Calculated properties

formula	symmetry	theory	result
ordered Hg0.25Zn0.75Te0.25S0.75	Cm	Stillinger-Weber (force field)	bulk modulus 78 GPa
TaNb2C2	P4/mbm	PET-OMat-S (machine-learned potential)	bulk modulus 251 GPa
C11b Cr2Al	I4/mmm	BEEF-vdW	volume 13 Å³ per atom
ordered CaSn0.5Ge0.5S2	P2/m	r2SCAN	volume 23 Å³ per atom